DFT results

Q: What does PBEsol give for KRhF6 (R-3)?
A: The net spin moment is 0.2 μB/atom.